DFT results

An O atom (bonded to 1 In, 1 Ga and 2 Zn; 3.67 Å from the defect) at an O vacancy (charge 0; the missing O was bonded to 2 In and 1 Ga; nearest metals Ga at 1.6 Å, In at 1.7 Å, In at 2.5 Å, In at 3.5 Å and In at 3.5 Å) in a-InGaZnO4 model prepared by cooling at 270 K/ps was studied in r²SCAN (remark: such values missed their lab check; a learned potential made the glass), where its ¹⁷O NMR quadrupolar coupling parameter C_Q equals -1.90 MHz and its electric-field-gradient (EFG) asymmetry η equals 0.31.